Simulation summary

When a Si atom (in a molecule with no bond to the surface; bonded to 3 O and C) of intact adsorbed SiPh(OMe)3 on (101)-oriented α-cristobalite SiO2 with a single-silanol surface concentration of 4.9 × 10¹⁴ cm⁻² (adsorbate coverage of 0.61 per nm²) is calculated with r2SCAN+rVV10, the shortest Si-O bond distance is 1.63 angstrom, the largest bonded Si–O distance is 1.64 angstrom, the Si-C bond distance is 1.85 angstrom and the height along the surface normal, measured from the adsorbate-free slab's topmost heavy atom is 2.1 angstrom.